According to LC-ωPBE-D3(BJ)/SMD//B3LYP-D4, the Ge–Si bond-breaking reaction in the etching of SiGe by aqueous OH⁻ with N(CH3)4⁺, modeled by the GeH2(OH)-SiH3 cluster (extra explicit H2O: 3, etchant: 1 mol/L, preassociated, mechanism: associative) (remark: this method missed its lab check) has a ΔG(separated reactants → reactant complex) at 25 °C of 5.8 kJ mol⁻¹, a relative Gibbs energy of TS1 (Ge-O bond forming and H transfer, 25 °C, separated reactants taken as zero) of 33.6 kJ mol⁻¹, a Gibbs free energy of the first intermediate (adduct) relative to the separated reactants at 25 °C of 31.6 kJ mol⁻¹, a ΔG‡(TS2) with respect to the separated reactants for Ge–Si bond scission at 25 °C of 98.7 kJ mol⁻¹, a Gibbs free energy of the second intermediate (bond cleaved, new group on the central atom) relative to the separated reactants at 25 °C of 79.7 kJ mol⁻¹ and a Gibbs energy ΔG of transition state 3 (hydrogen transfer step) with respect to infinitely separated reactants at 25 °C of 89.4 kJ mol⁻¹.

According to ωB97M-V/C-PCM//B3LYP-D4, the aqueous cleavage of the Si-Si bond of SiHF2-SiH3 (a cluster model of silicon) by F⁻ with NH4⁺ (3 further explicit waters, etchant at 1 mol/L, its parts already together, associative path) (remark: this method missed its lab check) has a ΔG(separated reactants → reactant complex) at 25 °C of 27.0 kJ mol⁻¹, a Gibbs energy of the first transition state relative to the separated reactants (Si-F forms and Si-O forms, 25 °C) of 59.3 kJ/mol, a Gibbs free energy of the first intermediate (adduct) relative to the separated reactants at 25 °C of 15.8 kJ mol⁻¹, a free energy of the Si–Si cleavage transition state TS2 at 25 °C relative to the reactants at infinite separation of 56.2 kJ mol⁻¹, a Gibbs free energy of the second intermediate (bond cleaved, new group on the central atom) relative to the separated reactants at 25 °C of 37.0 kJ mol⁻¹ and a Gibbs free energy of the product complex relative to the separated reactants at 25 °C of -139.6 kJ mol⁻¹.

According to ωB97M-V/C-PCM//B3LYP-D4, the reaction of GeH(SiH3)2–SiH3 (model compound for SiGe) with HF and the H3O⁺ ion that cleaves the Ge–Si linkage in water (dissociative (D) path, 3 added explicit waters, 1 M preassembled etchant) (remark: this method missed its lab check) has a ΔG(separated reactants → reactant complex) at 25 °C of 44.5 kJ mol⁻¹, a Gibbs energy of the first transition state relative to the separated reactants (Ge-Si breaks and 2 H transfers, 25 °C) of 191.9 kJ/mol, an intermediate-state free energy ΔG measured from the separate reactants at 25 °C (bond ruptured, nothing bound in its place) of 134.3 kJ mol⁻¹, a relative free energy of TS2 at 25 °C (Ge-F bond formation, separated reactants taken as zero) of 153.3 kJ mol⁻¹ and a Gibbs free energy of the product complex relative to the separated reactants at 25 °C of 35.1 kJ mol⁻¹.

At the r2SCAN-D4/SMD//B3LYP-D4 level, the aqueous cleavage of the Ge-O bond of Ge(GeH3)3-OGeH3 (a cluster model of germanium's native oxide) by F⁻ (3 further explicit waters, etchant at 1 mol/L, associative path) (remark: this method missed its lab check) shows a ΔG(separated reactants → reactant complex) at 25 °C of 28.6 kJ mol⁻¹, a Gibbs free energy of the intermediate (adduct) relative to the separated reactants at 25 °C of 41.6 kJ mol⁻¹ and a Gibbs free energy of the product complex relative to the separated reactants at 25 °C of 54.4 kJ mol⁻¹.

At the LC-ωPBE-D3(BJ)/SMD//B3LYP-D4 level, the wet-etch reaction in which aqueous F⁻ breaks the Si-Si bond of silicon modeled as a SiF3-SiH2OH cluster (with 3 extra explicit water molecules and 1 M etchant, via an associative route) (remark: this method missed its lab check) shows a ΔG(separated reactants → reactant complex) at 25 °C of 10.2 kJ mol⁻¹, a ΔG‡(TS1) vs. separated reactants (Si–F formation, 25 °C) of 11.9 kJ mol⁻¹, a Gibbs free energy of the first intermediate (adduct) relative to the separated reactants at 25 °C of -24.6 kJ mol⁻¹, a Gibbs energy of the second transition state relative to the separated reactants (Si-O forms, Si-Si breaks and H transfer, 25 °C) of 75.9 kJ/mol, a Gibbs free energy of the second intermediate (bond cleaved, new group on the central atom) relative to the separated reactants at 25 °C of 46.8 kJ mol⁻¹ and a G(TS3, 4 H transfers) − ΣG(isolated reactants) at 25 °C of 51.8 kJ mol⁻¹.

At the r2SCAN-D4/SMD//B3LYP-D4 level, the aqueous cleavage of the Si-N bond of Si(SiH3)3-NHSiH3 (a cluster model of silicon-rich nitride) by acid hydrolysis with H3O⁺ (with 3 extra explicit water molecules and 1 M etchant, via an associative route) (remark: this method missed its lab check) shows a ΔG(separated reactants → reactant complex) at 25 °C of 26.3 kJ mol⁻¹, a Gibbs free energy of the intermediate (adduct) relative to the separated reactants at 25 °C of 39.5 kJ mol⁻¹ and a Gibbs free energy of the product complex relative to the separated reactants at 25 °C of -20.3 kJ mol⁻¹.

At the r2SCAN-D4/SMD//B3LYP-D4 level, the aqueous cleavage of the Si-H bond of SiH(OH)2-H by HF2⁻ (3 further explicit waters, etchant at 1 mol/L, associative path) (remark: this method missed its lab check) shows a ΔG(separated reactants → reactant complex) at 25 °C of 0.7 kJ mol⁻¹, a ΔG‡(TS1) vs. separated reactants (Si–F formation, 25 °C) of 37.4 kJ mol⁻¹, a Gibbs free energy of the intermediate (adduct) relative to the separated reactants at 25 °C of 18.1 kJ mol⁻¹, a relative Gibbs energy of TS2 (Si-H cleavage and H transfer, 25 °C, separated reactants = 0) of 33.8 kJ mol⁻¹ and a Gibbs free energy of the product complex relative to the separated reactants at 25 °C of -100.3 kJ mol⁻¹.

At the ωB97M-V/SMD//B3LYP-D4 level, the Ge–Si bond-breaking reaction in the etching of SiGe by aqueous OH⁻ with N(CH3)4⁺, modeled by the Ge(OH)3-SiH3 cluster (extra explicit H2O: 3, etchant: 1 mol/L, preassociated, mechanism: associative) (remark: this method missed its lab check) shows a ΔG(separated reactants → reactant complex) at 25 °C of -8.1 kJ mol⁻¹, a ΔG‡(TS1) vs. separated reactants (Ge–O formation, 25 °C) of 21.4 kJ mol⁻¹, a Gibbs free energy of the first intermediate (adduct) relative to the separated reactants at 25 °C of -0.6 kJ mol⁻¹, a ΔG‡(TS2) with respect to the separated reactants for Ge–Si bond scission at 25 °C of 72.6 kJ mol⁻¹, a Gibbs free energy of the second intermediate (bond cleaved, new group on the central atom) relative to the separated reactants at 25 °C of 67.1 kJ mol⁻¹ and a Gibbs energy ΔG of transition state 3 (hydrogen transfer step) with respect to infinitely separated reactants at 25 °C of 72.8 kJ mol⁻¹.

According to ωB97M-V/SMD//B3LYP-D4, Si–Ge oxidation by H2O2(aq) in SiGe modeled as the Si(OH)2F-GeH3 cluster (with 3 extra water molecules treated explicitly, 1 mol L⁻¹ etchant, oxidation via a multistep mechanism) (remark: this method missed its lab check) has a ΔG(separated reactants → reactant complex) at 25 °C of 18.7 kJ mol⁻¹, a Gibbs free energy of the intermediate (adduct) relative to the separated reactants at 25 °C of 57.2 kJ mol⁻¹, a ΔG‡ of TS2 measured from the separated reactants at 25 °C (Ge–O formation with Si–Ge and O–O scission and H transfer) of 85.2 kJ mol⁻¹ and a Gibbs free energy of the product complex relative to the separated reactants at 25 °C of -457.8 kJ mol⁻¹.

According to PBE0-D3(BJ)/SMD//B3LYP-D4, the aqueous cleavage of the Hf-N bond of HfF3-NHHf(OH)3 (a cluster model of the oxidised surface of a nitride of Hf) by OH⁻ (3 further explicit waters, etchant at 1 mol/L, hydrolysis) (remark: this method missed its lab check; includes the metal's uptake of water; the metal may hold too few waters; forms with a further bridge, which can be much lower, were left out) has a ΔG(separated reactants → reactant complex) at 25 °C of -224.8 kJ mol⁻¹, a G(TS) − ΣG(isolated reactants) for Hf–N bond cleavage at 25 °C of -144.9 kJ mol⁻¹ and a Gibbs free energy of the product complex relative to the separated reactants at 25 °C of -242.0 kJ mol⁻¹.

According to ωB97M-V/SMD//B3LYP-D4, Si-O bond breaking by H3PO4(aq) in SiO2 modeled as a Si(OH)2F-OSi(OH)3 cluster (with 6 extra explicit water molecules and 1 M etchant, via an associative route) (remark: this method missed its lab check) has a ΔG(separated reactants → reactant complex) at 25 °C of 3.2 kJ mol⁻¹, a ΔG‡(TS1) vs. separated reactants (Si–O formation, 25 °C) of 27.9 kJ mol⁻¹, a Gibbs free energy of the first intermediate (adduct) relative to the separated reactants at 25 °C of 19.6 kJ mol⁻¹, a Gibbs free energy change from the isolated reactants to the second transition state (hydrogen transfer) at 25 °C of 57.4 kJ mol⁻¹, a Gibbs free energy change from the separated reactants to the second intermediate, an adduct, at 25 °C of 55.7 kJ mol⁻¹ and a ΔG‡ for Si-O bond cleavage via TS3 measured from the separated reactants at 25 °C of 56.2 kJ mol⁻¹.

At the ωB97M-V/SMD//B3LYP-D4 level, the Si-N bond-breaking reaction in wet etching of silicon nitride by aqueous F⁻ (cluster model Si(NH2)3-NH2) (with 6 extra explicit water molecules and 1 M etchant, via an associative route) (remark: this method missed its lab check) shows a ΔG(separated reactants → reactant complex) at 25 °C of 11.7 kJ mol⁻¹, a ΔG‡(TS1) vs. separated reactants (Si–F formation, 25 °C) of 44.3 kJ mol⁻¹, a Gibbs free energy of the first intermediate (adduct) relative to the separated reactants at 25 °C of 34.0 kJ mol⁻¹, a Gibbs free energy change from the isolated reactants to the second transition state (hydrogen transfer) at 25 °C of 36.5 kJ mol⁻¹, a Gibbs free energy change from the separated reactants to the second intermediate, an adduct, at 25 °C of 17.8 kJ mol⁻¹ and a ΔG‡ for Si-N bond cleavage via TS3 measured from the separated reactants at 25 °C of 34.9 kJ mol⁻¹.

According to ωB97M-V/SMD//B3LYP-D4, the aqueous oxidation of the Ge-Si bond of Ge(OH)3-SiH3 (a cluster model of SiGe) by H2SO5 (3 further explicit waters, etchant at 1 mol/L, its parts already together, multistep oxidation) (remark: this method missed its lab check) has a ΔG(separated reactants → reactant complex) at 25 °C of 7.1 kJ mol⁻¹, a Gibbs energy of the first transition state relative to the separated reactants (Si-O forms, Ge-Si breaks and 2 H transfers, 25 °C) of 70.1 kJ/mol, an intermediate-state free energy ΔG measured from the separate reactants at 25 °C (bond ruptured, nothing bound in its place) of -34.0 kJ mol⁻¹, a Gibbs energy of the second transition state relative to the separated reactants (Ge-O forms, O-O breaks and 2 H transfers, 25 °C) of 35.0 kJ/mol and a Gibbs free energy of the product complex relative to the separated reactants at 25 °C of -437.6 kJ mol⁻¹.

According to LC-ωPBE-D3(BJ)/SMD//B3LYP-D4, the aqueous cleavage of the Si-N bond of Si(OSiH3)2(NH2)-NHSiH3 (a cluster model of silicon oxynitride) by two HF (3 further explicit waters, etchant at 1 mol/L, its parts already together, associative path) (remark: this method missed its lab check) has a ΔG(separated reactants → reactant complex) at 25 °C of 1.5 kJ mol⁻¹, a relative Gibbs energy of TS1 (Si-F bond forming and H transfer, 25 °C, separated reactants taken as zero) of 13.3 kJ mol⁻¹, a Gibbs free energy of the first intermediate (adduct) relative to the separated reactants at 25 °C of -26.2 kJ mol⁻¹, a ΔG‡ of TS2 (2 H transfers) measured from the separated reactants at 25 °C of -10.9 kJ mol⁻¹, a Gibbs free energy change from the separated reactants to the second intermediate, an adduct, at 25 °C of -17.1 kJ mol⁻¹ and a Gibbs free energy of the third intermediate (adduct) relative to the separated reactants at 25 °C of -75.2 kJ mol⁻¹.

According to LC-ωPBE-D3(BJ)/SMD//B3LYP-D4, the splitting of the silicon model compound Si(SiH3)2(OH)-SiH3 at the Si-Si bond by the OH⁻ anion in water (1 M etchant, no further explicit water, associative path) (remark: this method missed its lab check; with so few waters the separated reactants lie too high, so the etchant seems too reactive) has a ΔG(separated reactants → reactant complex) at 25 °C of -49.5 kJ mol⁻¹, a relative Gibbs energy of TS1 (Si-O bond forming and H transfer, 25 °C, separated reactants taken as zero) of 12.7 kJ mol⁻¹, a Gibbs free energy of the first intermediate (adduct) relative to the separated reactants at 25 °C of -30.1 kJ mol⁻¹, a free energy of the Si–Si cleavage transition state TS2 at 25 °C relative to the reactants at infinite separation of -12.7 kJ mol⁻¹, a Gibbs free energy of the second intermediate (bond cleaved, new group on the central atom) relative to the separated reactants at 25 °C of -31.5 kJ mol⁻¹ and a Gibbs energy ΔG of transition state 3 (hydrogen transfer step) with respect to infinitely separated reactants at 25 °C of -27.2 kJ mol⁻¹.

At the LC-ωPBE-D3(BJ)/SMD//B3LYP-D4 level, acid-hydrolytic Ge-H bond rupture in the GeH(SiH3)2-H cluster of SiGe with H3O⁺ in water (3 extra explicit H2O, [etchant] = 1 M, direct route, no adduct) (remark: this method missed its lab check) shows a ΔG(separated reactants → reactant complex) at 25 °C of 33.4 kJ mol⁻¹, a ΔG(separated reactants → TS) at 25 °C for Ge–H rupture accompanied by Ge–O formation and 2 H transfers of 154.3 kJ mol⁻¹ and a Gibbs free energy of the product complex relative to the separated reactants at 25 °C of 39.8 kJ mol⁻¹.